1. tetragonal Ag1 Al1 Pd1 Pt1 in P4mm, Cd_Al center, 1 of 8 replaced: r2SCAN (remark: doubtful) substitution energy 2.15 eV
2. MgO8Cl2 in P21/c, S substituting for O (site 4 of 4), 1 in 32: WC (remark: doubtful: it includes the strain energy of another functional's geometry) substitution energy 2.54 eV
3. rock-salt cadmium sulfide in Fm-3m, Ru_Cd center, 1 of 27 replaced: MACE-MPA-0 (machine-learned potential) substitution energy 1.47 eV
4. SrZrCu10 in Pmmm, Ag substituting for Cu (site 2 of 5), 1 in 20: HSE06 substitution energy -0.07 eV
5. β-TaNO, La_Ta center, 1 of 8 replaced: r2SCAN substitution energy 2.63 eV
6. D019 MoCo3, Ni_Mo center, 1 of 6 replaced: PBEsol substitution energy 1.35 eV
7. tetragonal Sb5 Sr8 Te1 in I-4, Ba_Sr center (site 1 of 2), 1 of 16 replaced: TM (remark: doubtful: it includes the strain energy of another functional's geometry) substitution energy 0.02 eV
8. Cr3Al in Pm-3n, Pb substituting for Al, 1 in 8: r2SCAN substitution energy 3.04 eV
9. hexagonal Pt2 Sc1 Zn3 in P6/mmm, Ti_Sc center, 1 of 6 replaced: PET-OMat-S (machine-learned potential) substitution energy 1.20 eV
10. tetragonal Pb1 Te3 Tl4 in I4/mcm, Sb_Te center (8-fold site), 1 of 12 replaced: BLYP (remark: doubtful: it includes the strain energy of another functional's geometry) substitution energy 1.47 eV
11. hexagonal Mn3 Nb2 Rh1 in P6_3/mmc, Cu_Rh center, 1 of 6 replaced: r2SCAN substitution energy 0.88 eV
12. orthorhombic Ge3 La2 Sn1 Zn4 in C222, Si_Ge center (4-fold site), 1 of 9 replaced: PBEsol substitution energy 0.24 eV